DFT results

Calculations on Rb$_{2}$CuP$_{3}$S$_{9}$ (space group Cc) with DFT (r2SCAN) yield a volume per atom of 29.9 Å3/atom. Calculations on Fe$_{3}$GeO$_{6}$ (space group Ima2) with r2SCAN+U yield a volume per atom of 10.8 Å3/atom.